Calculated properties

- BaCoTaO5 (barium cobalt tantalum oxide) (C2/c), (110) facet, 10.6-Å-thick slab: HSE06 hybrid DFT EA 2.74 eV
- Ca2SnO4 (calcium tin oxide) (Pbam), Y on the Sn site, 1 out of 4: MACE-MPA-0 (machine-learned potential) substitution energy E_sub -3.29 eV
- SrPdSb (strontium palladium antimonide) (I41md), (100) facet, 6.7-Å-thick slab: r2SCAN+SOC work function 3.50 eV
- Ta2Se3 (tantalum selenide) (P21/m), (010) facet, 10.1-Å-thick slab: r2SCAN meta-GGA surface energy 0.71 J m⁻²
- TiWP2 (P-3m1): DFT (PBEsol) incompressibility 198 GPa
- TaV2Ni (Ama2): PET-OMat-S (machine-learned potential) volume per atom 14.0 Å³ per atom
- MgYAu2Zn2 (P-3m1), (11-20) surface, 6.7 Å film: DFT (PBEsol) surface energy 1.30 J m⁻²
- Pd8GaTe2 (palladium gallium telluride) (P-1): r2SCAN meta-GGA volume per atom 16.6 Å³ per atom
- Ti3V2N4 (C2/m): BEEF-vdW density of states within about 0.2 eV of the Fermi energy 0.304 states/eV per atom
- intermetallic Ta2W4Mo(010) surface (Cm), 6.7-Å-thick slab: EAM (force field) surface energy 2.36 J m⁻²
- La2MnIr4As3 (lanthanum manganese iridium arsenide) (C222), Sb on the As site (4-fold site), 1 out of 9: PET-OMat-S (machine-learned potential) (remark: not the ground state) substitution energy E_sub 0.40 eV
- Ba2CuAuO4 (barium copper gold oxide) (P4/mmm), neutral Cu interstitial, 32-site supercell, all Δμ = 0 relative to the elemental phases: BLYP (remark: doubtful: it includes the strain energy of another functional's geometry) defect formation enthalpy ΔH_f 0.69 eV
- ordered W0.4Mo0.6S1.8Se0.2 (Cm): TASK hole effective mass m_h* harmonically averaged over directions 0.682 m_e
- intermetallic Np2Ni2In(100) surface (P4/mbm), 10.5-Å-thick slab: HSE06 hybrid DFT (remark: not the ground state) calculated band gap 0.00 eV
- Ga2In2B2AsSb5 (Pmm2): r2SCAN meta-GGA theoretical density 5.780 g/cm^3, ⟨d_NN⟩ 2.424 Å, a-axis lattice constant 4.130 Å, b-axis length 12.42 Å, c-axis length 6.017 Å, average bond length from B to its 4 closest atoms 2.363 Å
- intermetallic La2Ni3Pd4 (Fmmm): r2SCAN meta-GGA ΔE_f -0.50 eV atom⁻¹
- Y2FeGa6 (Fm-3m), (111) surface, 4.9 Å film: HSE06 hybrid DFT (remark: doubtful: it includes the strain energy of another functional's geometry) surface energy 1.10 J m⁻²
- Ba2Au5As3 (barium gold arsenide) (P-4m2), neutral Au vacancy (site 4 of 4), 30 atoms per supercell: DFT (PBEsol) (remark: doubtful: it relaxed to a cell whose proportions differ from the given one's by over 8%) density of states within about 0.4 eV of the Fermi energy 0.301 states/eV per atom
- wurtzite-kesterite Ag2ZnSiS4, As on the S site (site 2 of 4), 1 out of 16: DFT (PBEsol) net magnetic moment of the simulation cell (spin only) 1 μ_B, largest local magnetic moment (spin contribution) 0.223 μ_B
- ordered Hg0.6Zn0.4Se0.4Te0.6 (Cm): PET-OMAD-S (machine-learned potential) volume per atom 29.2 Å³ per atom
- Cs3Au2I (cesium gold iodide) (P4/mmm): DFT-LDA (remark: doubtful: it includes the strain energy of another functional's geometry) ΔE_f -0.76 eV atom⁻¹
- Ni2CuZn5 (I4/mmm), Li substituting for Cu, 1 in 4: r2SCAN meta-GGA a-axis lattice constant 5.302 Å, c-axis length 7.044 Å, mean dopant-site bond length (CN = 12) 2.612 Å, change in cell volume per atom 0.235 %
- BaFeCoP2 (barium iron cobalt phosphide) (I-4m2), (100) facet, 7.4-Å-thick slab: r2SCAN meta-GGA (remark: doubtful) magnetization M 0.30 μB/atom
- intermetallic CaTl3(311) surface (Pm-3m), 4.3-Å-thick slab: DFT (PBEsol) surface energy 0.63 J m⁻²